Simulation summary

Formula & System & Theory & TS distance between the H and Al atoms that become bonded [angstrom] & TS distance between the Si and O atoms that become bonded [angstrom] & Transition-state interatomic distance of the Si–H bond broken in the reaction [angstrom] & Lower bound on ν_imag at the transition state [1/cm] \\
\hline
clean α-Al₂O₃(0001) surface & reaction SiH3* → SiH2* + H* (further dissociation; following SiH3(NiPr2) → SiH3* + NiPr2*; the grafted Si is bonded to one O of the surface), periodic surface cell, 1.37 nm² & r2SCAN+rVV10 & 1.88 & 2.52 & 1.58 & 142 \\